DFT results

Hg<sub>2</sub>CdTe<sub>3</sub> in Cc, monoclinic, temperature: 600, bands: hse06 by Boltzmann transport at a constant relaxation time (r2SCAN's bands fitted to HSE06's, with spin-orbit coupling) => S (undoped, T = 600 K) -136 uV/K